| formula | case | method | remark | result |
|---|---|---|---|---|
| an interstitial H2 molecule in amorphous Ga-Zn oxide (Ga:Zn = 1:1) | Fermi level at the conduction band minimum, against H2 gas | DD-PBE0 | a learned potential made the glass; not checked against measurements | site-to-site scatter (one standard deviation) of formation energies beside voids, with H2 remaining whole in charge state 0 0.10 eV |
| molecular O2 at an interstitial site in a-Ga-Zn-O (Ga:Zn atomic ratio 1:5) | Fermi level at the conduction band minimum, against O2 gas | HSE06 (relaxed in HSE06) | a learned potential made the glass; not checked against measurements, and a related check on crystals missed; without dispersion | standard deviation of the energy of formation at charge 0 across sites neighbouring voids 0.31 eV; standard deviation of the energy of formation at charge -1 across sites neighbouring voids 0.39 eV; standard deviation of the energy of formation at charge -2 across sites neighbouring voids 0.36 eV |